Q: What does PBEsol give for BaAu2SnSe3S in P1?
A: The hole conductivity effective mass (directional harmonic mean) is 0.440 m_0 and the energy relative to the composition-weighted average of BaAu₂SnS₄ and BaAu₂SnSe₄ in their I222 forms is 3.312 meV per atom.

Task: estimate the PBEsol+D3 result for a sheet of 2H-tin(IV) sulfide in P3̄m1, no. 164 (3L).
Answer: hole conductivity effective mass (directional harmonic mean) 1.142 m_0

Task: estimate the TASK result for AlGeO₃ in P3̄1m, no. 162.
Answer: hole conductivity effective mass (directional harmonic mean) 0.716 m_0

Task: estimate the mBJ result for Sc₂GeO₅ in I4₁/amd, no. 141 (remark: doubtful).
Answer: hole conductivity effective mass (directional harmonic mean) 0.940 m_0

Task: estimate the HSE06 result for KRbSn2SO2 in C2/m.
Answer: hole conductivity effective mass (directional harmonic mean) 0.211 m_0

Task: estimate the mTASK result for ScTaO₄ (scandium tantalate) in Pmn2₁, no. 31 (remark: doubtful).
Answer: hole conductivity effective mass (directional harmonic mean) 4.599 m_0

Task: estimate the r²SCAN+D3(BJ) result for a sheet of YPSe₄ in P1̄, no. 2 (2L) (remark: doubtful).
Answer: hole conductivity effective mass (directional harmonic mean) 1.758 m_0

Task: estimate the optB88-vdW result for LiAgAlGaS₄ in I4̄, no. 82.
Answer: hole conductivity effective mass (directional harmonic mean) 1.574 m_0 and energy relative to the composition-weighted average of LiAgAl₂S₄ and LiAgGa₂S₄ in their I4̄ forms 2.447 meV per atom

Task: estimate the MS1 result for a sheet of Tl₂O₂ClBr in Pmm2, no. 25 (number of layers: 1) (remark: doubtful).
Answer: hole conductivity effective mass (directional harmonic mean) 1.969 m_0

Q: What does PBEsol+D3(BJ) give for a sheet of In₇GaSe₅S₃ in Pm, no. 6 (number of layers: 1)?
A: The hole conductivity effective mass (directional harmonic mean) is 4.015 m_0.

Q: What does HLE16 give for RbNa₂As in Pmmn, no. 59 (remark: doubtful)?
A: The hole conductivity effective mass (directional harmonic mean) is 1.405 m_0.

Task: estimate the PBEsol result for BaPdO₃ in C2/m, no. 12 (remark: doubtful).
Answer: hole conductivity effective mass (directional harmonic mean) 2.259 m_0

Q: What does TASK give for a sheet of SiC (silicon carbide) in R3m, no. 160 (3L)?
A: The hole conductivity effective mass (directional harmonic mean) is 0.877 m_0.

Task: estimate the TASK result for FrK2NbO4 in I-42m.
Answer: hole conductivity effective mass (directional harmonic mean) 3.560 m_0

Q: What does AM05 give for SnGe₂SiTe₄S₄ in P2, no. 3?
A: The hole conductivity effective mass (directional harmonic mean) is 0.768 m_0.

Q: What does SCAN give for MgAl₂Se₃S in Cm, no. 8 (remark: doubtful)?
A: The hole conductivity effective mass (directional harmonic mean) is 0.782 m_0.